Crystal & Space group & Method & Result \\
\hline
scheelite-type WBaO$_{4}$ & #88 & B3LYP & volume 18 Å³/atom \\
ZrOTe & #129 & HSE & calculated band gap 1.3 eV \\